Calculated properties

At the PBEsol level, Nb8Ru (I4/mmm) shows a volume of 17 Å³/atom.